| formula | functional | remark | amorphous limit of thermal conductivity (Cahill–Pohl) at 300 K [W/mK] | Cahill–Pohl κ_min in the high-temperature limit [W/mK] | longitudinal sound speed cL [km/s] | shear sound velocity [km/s] |
|---|---|---|---|---|---|---|
| a-La0.49Hf0.26Ba0.25OxNy (N/(N+O) = 0.13) | r²SCAN+rVV10 | a learned potential made the glass | 0.62 | 0.65 | 3.98 | 2.00 |